First-principles data

r2SCAN+rVV10 predicts that CsYZnSe3 [Cmcm] has a Cs 5p PDOS per atom integrated over occupied states of 6.0, an occupied Cs 5p band center relative to the valence band maximum of -7.91 eV, an Y 4d PDOS per atom integrated over occupied states of 1.8, a Zn 3d PDOS per atom integrated over occupied states of 10, an occupied Zn 3d band center relative to the valence band maximum of -6.39 eV and a Se 4p PDOS per atom integrated over occupied states of 5.0.
DFT (r2SCAN) predicts that Mn2Cu3Ge [P63/mmc] has a ρλ product along the least favorable axis of 22.5 ×10⁻¹⁶ Ω m².
DFT (r2SCAN) predicts that La2MnIr3Sb4 [P-4m2] has a ρλ product along the least favorable axis of 51.4 ×10⁻¹⁶ Ω m² and a spin polarisation of the current of 22 %.
hybrid DFT (HSE06) gives C24H40CoN2Si2 [P-1] a computed direct gap Eg^dir of 2.32 eV.
r2SCAN+rVV10 gives BaAl2Se4 [I4/m] a nearest-neighbour bond length d(Al–Se) of 2.39 Å and a nearest-neighbour bond length d(Ba–Se) of 3.34 Å.
hybrid DFT (HSE06) predicts that SrLaMgTaO6 [F-43m] has a computed direct gap Eg^dir of 5.22 eV, a computed electronic band gap Eg with SOC included of 5.13 eV and a computed smallest same-k valence-to-conduction gap with SOC of 5.13 eV.
DFT (r2SCAN) predicts that Pd2PtB [Pmmn] has an average atomic basin volume of palladium from Bader analysis of 14.9 Å^3, an average atomic basin volume of platinum from Bader analysis of 17.2 Å^3 and an average atomic basin volume of boron from Bader analysis of 6.1 Å^3.
r2SCAN+U predicts that ferberite (iron tungstate) has a formation energy from the elements of -2.04 eV/atom. In experiments on FeWO4 (P2/c), the formation enthalpy is -1155 kJ/mol, or -1.9951 eV/atom (298 K).
DFT (r2SCAN) gives Ta2Ru3Rh3 [Pmmm] a DOS at EF with SOC of 0.90 per eV per atom and an E_coh (SOC) of 6.57 eV/atom.
DFT (r2SCAN) gives Hg2PuF8 [C2] a formation energy from the elements of -2.62 eV/atom.
DFT (r2SCAN) predicts that YAgO [Cmce] has a computed band gap of 0.00 eV.
DFT (r2SCAN) predicts that Ni5IrZn6 [Cmmm] has a spectral width of the hyperbolic regime of 0.00 eV and a ⟨ε2^inter⟩ (800–2500 nm) of 30.